Computed values

optB88-vdW//rev-vdW-DF2 run on C2H5(ads) → CH3CH(ads) + H(ads) on ε-TaN(10-11) (N termination) (remark: not checked against measurements) finished: ΔE_rxn (species adsorbed separately) = -0.53 eV
HSE06-D3(BJ)//r2SCAN+rVV10 run on a-Si3N4 with 4.3 NH2/nm² and 4.3 NH/nm², reaction N-H* + BCl3 → N-BCl2* + HCl, in-plane cell area 1.16 nm² (remark: not checked against measurements; its edge-sharing tetrahedra may be unusually reactive; one patch of a glass that a learned potential made; the adsorbed by-product has given its proton to another atom; the slab has a lower form) finished: reaction energy from the separated reactants to the adsorbed products = -1.58 eV, byproduct desorption energy, E_des = 0.91 eV
ωB97M-V//r2SCAN+rVV10 run on hydroxylated monoclinic ZrO2 (-111) surface with a bridging OH density of 4.5 nm⁻², reaction O-H* + Zr(NMe2)4 → O-Zr(NMe2)3* + HNMe2 (Zr(NMe2)4 = tetrakis(dimethylamido)zirconium), in-plane cell area 1.33 nm² (remark: not checked against measurements) finished: reaction energy from the separated reactants to the adsorbed products = -3.59 eV, ΔE_rxn (separated reactants → separated products) = -3.45 eV, byproduct desorption energy, E_des = 0.14 eV
optB88-vdW//r2SCAN+rVV10 run on clean (100) surface of copper, reaction SiMe3(NMe2) → C5H14NSi* + H* (by C-H scission; SiMe3(NMe2) = (dimethylamino)trimethylsilane), in-plane cell area 1.01 nm² (remark: not checked against measurements) finished: reaction energy from the separated reactants to the adsorbed products = -0.31 eV
r2SCAN+rVV10 run on clean (001) surface of germanium with 2×1 periodicity, reaction B (second layer) + Ge (top layer) → B (top layer) + Ge (second layer) (direct exchange between the top two layers; the two bonded atoms swap places directly, with no adatom or vacancy to help), in-plane supercell area 2.56 nm² (remark: not checked against measurements; a bare dimer is flat rather than buckled in some state) finished: Δ_rE = 0.21 eV, reaction energy into the product at the optimal site identified = 0.06 eV
r2SCAN+rVV10 run on Re(0001) with its terrace covered by 1.0 Cl per nm², etch step *ReCl + *Cl → ReCl2(g) (the Re is an adatom, and takes Cl from the terrace), 1.05 nm² slab cell (remark: not checked against measurements; the open-shell product is less sure) finished: energy change of reaction through to fully separated products = 6.16 eV, reaction energy of the product desorption step = 5.89 eV
optB88-vdW//r2SCAN+rVV10 run on Mo native oxide, modeled as a-MoO3 with 4.1 OH/nm², reaction C3H9OSi* + H* → C3H10OSi at a full inhibitor layer of (dimethylamino)trimethylsilane (bound by SiMe3(NMe2) + H* → SiC3H9* + C2H7N; 2.7 per nm²), in-plane cell area 1.46 nm² (remark: r2SCAN+rVV10 missed its lab check on layers' densities and losses; one patch of a glass that a learned potential made) finished: reaction energy before product desorption = 0.49 eV, ΔE_r (gaseous product desorbed) = 1.21 eV, byproduct desorption energy, E_des = 0.72 eV
HSE06-D3(BJ)//r2SCAN+rVV10 run on Si(100)-(2×1), with one Cl on each dimer atom, reaction PCl3 → PCl2* + Cl* (opening one of the surface's Si-Si bonds), 1.18 nm² cell (remark: not checked against measurements) finished: reaction energy from the separated reactants to the adsorbed products = 0.96 eV
RPBE//rev-vdW-DF2 run on surface decomposition of SiBr2* to SiBr* + Br* on the Si termination of tetragonal-phase WSi2(112) (remark: not checked against measurements) finished: ΔE_rxn (species adsorbed separately) = -0.44 eV
RPBE//rev-vdW-DF2 run on CHCHCH(a) → C2H2(a) + CH(a) on the molybdenum (110) surface (remark: not checked against measurements) finished: ΔE_rxn (species adsorbed separately) = -1.22 eV
RPBE//rev-vdW-DF2 run on reaction Ni(EtCp)2* + H* → Ni(EtCp)* + EtCpH* on Al/Ni-terminated NiAl(110), EtCpH: 1-ethylcyclopentadiene (remark: this method puts whole depositions too far uphill) finished: ΔE_rxn (species adsorbed separately) = -0.84 eV
rev-vdW-DF2//r2SCAN+rVV10 run on SiOCH model surface of methylated a-SiO2 (2.8 Si-CH3/nm², 1.4 OH/nm²), reaction O-H* + HfCpCl3 → O-HfCl3* + CpH (HfCpCl3 = trichloro(cyclopentadienyl)hafnium), in-plane cell area 1.45 nm² (remark: not checked against measurements; one patch of a glass that a learned potential made; the slab may have a lower form) finished: reaction energy from the separated reactants to the adsorbed products = -0.70 eV, ΔE_rxn (separated reactants → separated products) = -0.16 eV, overall energy change from isolated reactants to isolated products (with annealing of the surface) = -0.25 eV, byproduct desorption energy, E_des = 0.53 eV